With r²SCAN, we obtain for SrPtCu2 (R3m) a colour CIELAB (L*) of 74, a colour CIELAB (a*) of -1, a colour CIELAB (b*) of 1 and a colour CIELAB (C*) of 2.
Calculations on In2ScBa (#123) with r²SCAN yield a colour CIELAB (L*) of 80, a colour CIELAB (a*) of -2, a colour CIELAB (b*) of 8 and a colour CIELAB (C*) of 8.